DFT results

Formula, Space group, Method, Remark, ΔE_mix vs. P4/mmm VCu3 and P4/mmm VPd3 [meV/atom]
CuPd2V, P4/mmm, RPA@r2SCAN, doubtful: the cell and its end members may not have kept one structure, -108.7